Computed values

Task: estimate the r²SCAN result for ordered ZnTe$_{0.5}$S$_{0.5}$ (space group Cm).
Answer: mass density 5.08 g cm⁻³, energy above the lowest-energy combination of other phases 50 meV/atom and cohesion energy 2.76 eV atom⁻¹

Task: estimate the r2SCAN+rVV10 result for In$_4$Se$_3$ (space group Pnnm).
Answer: mass density 5.95 g cm⁻³, energy above the lowest-energy combination of other phases 8 meV/atom and cohesion energy 3.21 eV atom⁻¹

Task: estimate the rev-vdW-DF2 result for Y$_8$C$_3$N (space group R-3m).
Answer: mass density 4.79 g cm⁻³

Q: What does r²SCAN give for klockmannite CuSe?
A: The mass density is 5.95 g cm⁻³, the energy above the lowest-energy combination of other phases is 22 meV/atom, the cohesion energy is 3.39 eV atom⁻¹ and the density of states at the Fermi level is 0.29 per eV per atom.
In the lab, it shows a density of 5.99 g/cm³ (klockmannite, natural mineral) and a cohesive energy of 603 kJ/mol (heats of formation).

Task: estimate the r2SCAN+rVV10 result for La$_4$Nb$_3$VO$_{16}$ (space group P-4).
Answer: mass density 5.70 g cm⁻³, energy above the lowest-energy combination of other phases 10 meV/atom and cohesion energy 7.08 eV atom⁻¹

Q: What does r²SCAN give for HfTa$_2$C$_2$ (space group Immm)?
A: The mass density is 13.70 g cm⁻³, the energy above the lowest-energy combination of other phases is 87 meV/atom, the cohesion energy is 8.26 eV atom⁻¹ and the density of states at the Fermi level is 0.28 per eV per atom.

Task: estimate the r²SCAN result for VSeBr (space group I-4m2).
Answer: mass density 4.93 g cm⁻³, energy above the lowest-energy combination of other phases 10 meV/atom and cohesion energy 3.92 eV atom⁻¹

Task: estimate the r²SCAN result for Ti$_3$CoN (space group Cmcm).
Answer: mass density 5.71 g cm⁻³, energy above the lowest-energy combination of other phases 34 meV/atom, cohesion energy 5.72 eV atom⁻¹ and density of states at the Fermi level 0.43 per eV per atom

Task: estimate the r2SCAN+rVV10 result for stannite-type Ag₂ZnGeS₄.
Answer: mass density 4.74 g cm⁻³, energy above the lowest-energy combination of other phases 30 meV/atom and cohesion energy 3.49 eV atom⁻¹
In experiments on Ag2ZnGeS4 (tetragonal), the density is 4.6799 g/cm³ (calculated from X-ray lattice parameters).

Q: What does GGA-PBEsol give for AcPt2In4 (space group Pnma)?
A: The mass density is 11.45 g cm⁻³, the energy above the lowest-energy combination of other phases is -11 meV/atom and the density of states at the Fermi level is 0.37 per eV per atom.

Task: estimate the r2SCAN+U result for SrCaCrNbO6 (space group Pc).
Answer: mass density 5.15 g cm⁻³ and energy above the lowest-energy combination of other phases 13 meV/atom

Task: estimate the r²SCAN result for LaCdSbO (space group P4/nmm).
Answer: mass density 6.99 g cm⁻³, energy above the lowest-energy combination of other phases -34 meV/atom and cohesion energy 4.51 eV atom⁻¹

Q: What does r2SCAN+rVV10 give for Ba$_2$Ag$_2$Sn (space group C2/c)?
A: The mass density is 6.70 g cm⁻³, the energy above the lowest-energy combination of other phases is 11 meV/atom, the cohesion energy is 3.34 eV atom⁻¹ and the density of states at the Fermi level is 0.10 per eV per atom.

Q: What does r²SCAN give for HfFeCo$_4$ (space group F-43m)?
A: The mass density is 10.34 g cm⁻³, the energy above the lowest-energy combination of other phases is 63 meV/atom, the cohesion energy is 5.16 eV atom⁻¹ and the density of states at the Fermi level is 0.64 per eV per atom.

Q: What does r²SCAN give for Mn$_2$VAl (space group Fm-3m)?
A: The mass density is 5.62 g cm⁻³, the cohesion energy is 4.04 eV atom⁻¹ and the density of states at the Fermi level is 0.418 per eV per atom.

Task: estimate the r²SCAN result for zinc-blende CaTe.
Answer: mass density 3.14 g cm⁻³, energy above the lowest-energy combination of other phases 282 meV/atom and cohesion energy 3.82 eV atom⁻¹
As measured, CaTe (B1, Fm-3m) has a density of 4.33 g/cm³. As measured, CaTe (Fm-3m) has a cohesive energy of 662 kJ/mol, or 3.43 eV per atom (heats of formation).

Q: What does r²SCAN give for Ba$_3$Sr$_4$O$_7$ (space group Immm)?
A: The mass density is 5.46 g cm⁻³, the energy above the lowest-energy combination of other phases is 36 meV/atom and the cohesion energy is 5.22 eV atom⁻¹.

Task: estimate the vdW-DF-cx result for GeSb$_2$Te$_4$ (space group R3m).
Answer: mass density 6.47 g cm⁻³ and energy above the lowest-energy combination of other phases 12 meV/atom
As measured, GeSb2Te4 (stable, layered, R-3m) has a density of 6.467 g/cm³ (calculated from lattice parameters).

Task: estimate the r²SCAN result for ordered BeSiSb$_{1.5}$P$_{0.5}$ (space group C2).
Answer: mass density 4.37 g cm⁻³, energy above the lowest-energy combination of other phases 63 meV/atom and cohesion energy 3.55 eV atom⁻¹

Task: estimate the r²SCAN result for Li$_3$Cu$_4$Al$_2$ (space group P-3m1).
Answer: mass density 4.78 g cm⁻³, energy above the lowest-energy combination of other phases 10 meV/atom, cohesion energy 3.23 eV atom⁻¹ and density of states at the Fermi level 0.29 per eV per atom

Task: estimate the r²SCAN result for TaZn$_2$Al (space group P4/mmm).
Answer: mass density 9.43 g cm⁻³, energy above the lowest-energy combination of other phases 43 meV/atom, cohesion energy 3.83 eV atom⁻¹ and density of states at the Fermi level 0.20 per eV per atom

Q: What does r²SCAN give for Fe$_5$Pd (space group P4/mmm)?
A: The mass density is 8.58 g cm⁻³, the energy above the lowest-energy combination of other phases is 0 meV/atom, the cohesion energy is 4.61 eV atom⁻¹ and the density of states at the Fermi level is 0.62 per eV per atom.

Task: estimate the r²SCAN result for Nb3Co (space group Pm-3n).
Answer: mass density 8.60 g cm⁻³, energy above the lowest-energy combination of other phases 58 meV/atom, cohesion energy 6.02 eV atom⁻¹ and density of states at the Fermi level 0.64 per eV per atom

Q: What does r²SCAN give for Li$_2$ZnGeO$_4$ (space group Pc)?
A: The mass density is 4.16 g cm⁻³, the energy above the lowest-energy combination of other phases is -35 meV/atom and the cohesion energy is 4.53 eV atom⁻¹.

Task: estimate the r2SCAN+rVV10 result for PrP$_2$ (space group P2$_1$/c).
Answer: mass density 5.11 g cm⁻³, energy above the lowest-energy combination of other phases 2 meV/atom and density of states at the Fermi level 0.04 per eV per atom

Task: estimate the r²SCAN result for scheelite-type CaMoO4 (space group I41/a) (no spin).
Answer: mass density 4.27 g cm⁻³ and cohesion energy 5.93 eV atom⁻¹
Experiment gives CaMoO4 (powellite, I41/a) a density of 4.34 g/cm³ (average specific gravity of natural samples).

Q: What does r²SCAN give for Ta3GaC (space group Cmcm)?
A: The mass density is 14.23 g cm⁻³, the energy above the lowest-energy combination of other phases is 4 meV/atom, the cohesion energy is 7.42 eV atom⁻¹ and the density of states at the Fermi level is 0.38 per eV per atom.

Task: estimate the r2SCAN+rVV10 result for ordered BeSiAs$_{0.5}$P$_{1.5}$ (space group C2).
Answer: mass density 2.93 g cm⁻³, energy above the lowest-energy combination of other phases 4 meV/atom and cohesion energy 4.30 eV atom⁻¹

Task: estimate the r²SCAN result for Mn$_3$Fe$_8$Si$_5$ (space group Pm-3m).
Answer: mass density 7.35 g cm⁻³, energy above the lowest-energy combination of other phases 86 meV/atom, cohesion energy 4.61 eV atom⁻¹ and density of states at the Fermi level 0.36 per eV per atom

Task: estimate the r²SCAN result for ZrTaO4 (space group P21/c).
Answer: mass density 7.54 g cm⁻³, energy above the lowest-energy combination of other phases 116 meV/atom, cohesion energy 7.34 eV atom⁻¹ and density of states at the Fermi level 0.49 per eV per atom

Task: estimate the r²SCAN result for SnVO$_4$ (space group I4$_1$md).
Answer: mass density 5.90 g cm⁻³, energy above the lowest-energy combination of other phases 56 meV/atom and cohesion energy 5.41 eV atom⁻¹

Q: What does r2SCAN+rVV10 give for Ag$_2$BeSiS$_4$ (space group I-4)?
A: The mass density is 4.19 g cm⁻³, the energy above the lowest-energy combination of other phases is -4 meV/atom and the cohesion energy is 4.08 eV atom⁻¹.